Computed values

hexagonal lanthana, nitrogen-nitrogen pair (N$_{\mathrm{O}}$–N$_{\mathrm{O}}$), charge +3, spin 1/2, on the O site with 4 La at a mean 2.39 Å and the O site with 4 La at a mean 2.39 Å, about Ci symmetry, nucleus: La with 6 O at 2.34 to 2.64 Å and 1 N at 2.99 Å, 2.99 Å from the atom with the most spin, mean of 2 alike | r2SCAN on HSE06 geometries (remark: the isotropic part lacks core polarization) | isotropic ¹³⁹La hyperfine coupling a -4.45 MHz | axial ¹³⁹La hyperfine coupling b (A∥ = a + 2b) -0.43 MHz